Simulation summary

hybrid DFT (HSE06) gives La3Zn2 [No. 71] a computed electronic band gap of 0.00 eV.